First-principles data

compound, symmetry, case, method, remark, specific surface energy [J/m2]
Ti2MoCu, "Fm-3m, #225", "(110) slab, 4.3 Å film", HSEsol, doubtful: it includes the strain energy of another functional's geometry, 2.29
half-Heusler VRuSb, "F-43m, #216", "(110) slab, 6.3 Å film", HISS, doubtful: it includes the strain energy of another functional's geometry, 1.98
NiWP2, P63/mmc, "(10-10) surface, 11.5 Å film", PET-OMat-S (machine-learned potential), -, 1.50
Ba2BiNbO6, "C2/m, #12", "(010) slab, 12.0 Å film", MACE-MPA-0 (machine-learned potential), -, 0.59
α-lithium azide, -, "(010) slab, 9.9 Å film", HISS, doubtful: it includes the strain energy of another functional's geometry, 0.16
MoCo3Ni4, "I4/mmm, #139", "(100) slab, 8.7 Å film", DFT (PBEsol), -, 2.89
Rb2CuAuCl2Br4, I4/mmm, "(100) surface, 11.1 Å film", r2SCAN+SOC, doubtful: it includes the strain energy of another functional's geometry, 0.15
LaCu2GaSn, "P4/nmm, #129", "(100) slab, 8.7 Å film", HISS, doubtful: it includes the strain energy of another functional's geometry, 1.27
ordered Cd0.5Hg0.5S0.5Se0.5, "Pmn2_1, #31", "(100) slab, 10.6 Å film", BEEF-vdW, doubtful: it includes the strain energy of another functional's geometry, 0.24
Ag2CuSnTe4, I-42m, "(100) surface, 6.1 Å film", HISS, doubtful: it includes the strain energy of another functional's geometry, 0.54
WRu3, "I4/mmm, #139", "(100) slab, 5.7 Å film", HSE06 hybrid DFT, doubtful: it includes the strain energy of another functional's geometry, 3.53
Ag7Cu2, "C2/m, #12", "(100) slab, 8.6 Å film", DFT-LDA, doubtful: it includes the strain energy of another functional's geometry, 1.54